First-principles data

compound & case & method & remark & core-level P 2p3/2 binding-energy shift (relative to P bonded to 3 O and C in gaseous BuPO3H2) [eV] \\
\hline
amorphous HfO2 with 6.7 OH per nm² & P atom (in C4H10O3P; bonded to 3 O and C) of reacted BuPO3H2 (split into C4H10O3P (on Hf) and H (on O)), coverage 0.42 per nm² & HSE06 ΔSCF on r²SCAN+rVV10 geometries & not checked against measurements; one small patch, and a learned potential made the glass; other products may be lower & -1.75 \\